Simulation summary

DFT (r2SCAN) predicts that a Cu_Co substitutional defect at the Σ5 (310)[001] symmetric tilt GB in CoSi₂ (fluorite) (Co-site substitution, d = 1.3 Å from the GB plane, GB area per solute 0.89 nm²) (remark: not checked against measurements) has an impurity segregation energy with respect to a substitutional lattice site in bulk CoSi₂ (negative if bound) of 0.09 eV.